{"compound": "scandium orthoaluminate", "space_group": "R32", "method": "DD-PBE0", "calculated smallest direct gap [eV]": 7.327}
{"compound": "CdBeGe₂As₄", "space_group": "I4̄", "system": "+1% uniaxial deformation along [001]", "method": "DFT-PBEsol", "energy relative to the unstrained cell [meV/atom]": 0.498, "uniaxial stress, positive in tension [GPa]": 0.728}
{"compound": "tin silicide (Sn₃Si₁₁)", "space_group": "I4̄m2", "method": "DFT-r2SCAN", "lattice constant a [Å]": 4.007, "lattice constant c [Å]": 40.01, "density [g/cm³]": 3.438, "mean distance to the nearest neighbour [Å]": 2.425}
{"compound": "TlMgO₆I", "space_group": "P312", "system": "12 GPa", "method": "DFT-HSE06", "remark": "without LO-TO splitting", "top optical phonon [cm-1]": 801}
{"compound": "cesium indium iodide (CsInI₂)", "space_group": "C2/c", "method": "DFT-PBEsol", "transverse speed of sound in a polycrystal [km/s]": 0.783, "elastic Debye temperature [K]": 71.81}
{"compound": "TaNb₆Zn intermetallic", "space_group": "Pm3̄", "method": "DFT-HSE06", "remark": "without LO-TO splitting", "top optical phonon [cm-1]": 265}
{"compound": "Sr3MgO", "space_group": "Pm-3m", "method": "DFT-HSE06", "density of states within about 0.2 eV of the Fermi level [states/eV per atom]": 0.547}
{"compound": "scandium iron selenide (Sc₅FeSe₆)", "space_group": "P3̄1m", "system": "lattice fixed to that of Sc₅FeTe₆", "method": "PBEsol+SOC", "net moment [μB/atom]": 0.24}
{"compound": "In3AlSb2As2", "space_group": "R3m", "system": "+2.4% biaxial strain in the (0001) plane, other dimensions held", "method": "DFT-PBEsol", "density of states within about 0.2 eV of the Fermi level [states/eV per atom]": 0.044, "energy relative to the unstrained cell [meV/atom]": 12.04, "mean in-plane stress, positive in tension [GPa]": 2.548}
{"compound": "ZnBaOSe", "space_group": "P6₃mc", "system": "lattice fixed to that of BaZnOS", "method": "r2SCAN+D3(BJ)", "lowest optical phonon at the zone centre (negative if imaginary) [cm⁻¹]": 57.36, "mean electronic relative permittivity": 5.032, "long-wavelength refractive index (mean over directions)": 2.243, "birefringence (extraordinary less ordinary index)": -0.236}
{"compound": "TiNb5In2", "space_group": "I4/mmm", "method": "DFT-r2SCAN", "lowest optical phonon at the zone centre (negative if imaginary) [cm⁻¹]": 74.23}
{"compound": "BaCuZn₂ intermetallic", "space_group": "R3m", "method": "DFT-r2SCAN", "resistivity times mean free path, ρλ (in the basal plane) [10⁻¹⁶ Ω m²]": 11.37, "resistivity times mean free path, ρλ (along c) [10⁻¹⁶ Ω m²]": 32.03}
{"compound": "trigonal lithium metaniobate", "system": "-1.2% uniaxial deformation along [0001]", "method": "DFT (LDA)", "calculated smallest direct gap [eV]": 3.614, "experiment": "unstrained LiNbO3 (R3c): smallest direct gap 3.9 eV (single crystal, 298 K, direct transition)"}
{"compound": "MnRh₂Ti intermetallic", "space_group": "Fm3̄m", "method": "DFT-r2SCAN", "energy of formation [eV/atom]": -0.77}
{"compound": "rubidium potassium fluoride (RbK₄F₅)", "space_group": "C2/m", "method": "PET-MAD-S 1.6 (machine-learned potential)", "shear modulus (Hill average) [GPa]": 18.72, "Young's modulus (Hill average) [GPa]": 47.53, "Poisson's ratio (Hill average)": 0.270, "longitudinal speed of sound in a polycrystal [km/s]": 4.548, "transverse speed of sound in a polycrystal [km/s]": 2.554, "elastic Debye temperature [K]": 314.4}
{"compound": "BaMg2Cu2", "space_group": "I4/mmm", "method": "r2SCAN+SOC", "density of states within about 0.2 eV of the Fermi level [states/eV per atom]": 0.541}
{"compound": "niobium chromium carbide (NbCr₂C₂)", "space_group": "R3̄m", "system": "+0.75% uniaxial deformation along [11̄00]", "method": "SevenNet-l3i5 (machine-learned potential)", "lowest optical phonon at the zone centre (negative if imaginary) [cm⁻¹]": 141.0}
{"compound": "Li₅Ni intermetallic", "space_group": "P6̄2m", "method": "DFT-HSE06", "bulk modulus [GPa]": 24}
{"compound": "barium strontium aluminum oxide (BaSrAl₄O₈)", "space_group": "P1", "method": "DFT-HSE06", "remark": "doubtful", "hole mass (harmonic mean over directions) [m_e]": 6.556}
{"compound": "GaBP₂", "space_group": "R3m", "method": "DFT (LDA)", "remark": "without LO-TO splitting", "top optical phonon [cm-1]": 732}
{"compound": "Mo2InGaO8", "space_group": "Imm2", "method": "DFT-HSE06", "volume [Å³/atom]": 11.2}
{"compound": "lithium calcium magnesium chloride (Li₂CaMgCl₆)", "space_group": "R3", "method": "r2SCAN+D3(BJ)", "hole mass (harmonic mean over directions) [m_e]": 1.292}
{"compound": "Pd2AuAl3", "space_group": "P4/mmm", "method": "SOGGA", "volume [Å³/atom]": 14.5}
{"compound": "scandium gallium aluminum nitride (Sc₂GaAlN₄)", "space_group": "P4/mmm", "system": "under biaxial strain of -2.4% in the (001) plane", "method": "PET-OMat-S+D3(BJ) (machine-learned potential)", "energy relative to the unstrained cell [meV/atom]": 18.14, "mean in-plane stress, positive in tension [GPa]": -12.53}